Computed values

compound  space group  theory  result
SrNi2Cu  R3m  r²SCAN  unscreened plasma energy of the conduction electrons 4.59 eV; lowest principal unscreened plasma frequency 2.88 eV; lowest bulk plasmon energy 7.04 eV; LSPR quality factor −ε′/ε″ (λ = 633 nm) 0.17; total solar absorptance of an opaque surface 45 %; visible light transmittance of a 10 nm film 31 %
Cs2TlHCl6  I4mm  r2SCAN+rVV10  main component Vzz of the EFG tensor at Cs -1.06 ×10²¹ V/m²; EFG asymmetry parameter η at the Cs site 0.01; Cs quadrupolar coupling constant CQ (absolute value) 0.088 MHz; position of the highest-frequency peak in the cesium NQR spectrum 0.019 MHz; main component Vzz of the EFG tensor at Tl 15.2 ×10²¹ V/m²; EFG asymmetry parameter η at the Tl site 0.00
CoTeI  Pmmn  r2SCAN+rVV10  magnitude of the Co spin magnetic moment with spin-orbit coupling 0.57 μB
CsLiNpCl6  P-31c  r2SCAN+U  local magnetic moment on Np 2.88 μB
Sr2Cu12Zn5  R-3m  r²SCAN  hyperbolic spectral bandwidth Δ(ħω) 0.00 eV; average interband ε₂ between 800 and 2500 nm 53
KIn2CrF6  Pnnm  r2SCAN+U  magnetic polarization J 0.20 T
FrBCl4  Pmn2_1  r2SCAN+rVV10  average Bader volume per Fr atom 43.7 Å^3; average Bader volume per B atom 2.5 Å^3; average Bader volume per Cl atom 32.7 Å^3
BaU2S5  P2_1/c  r²SCAN  average Bader volume per Ba atom 25.0 Å^3; average Bader volume per U atom 19.2 Å^3; average Bader volume per S atom 25.7 Å^3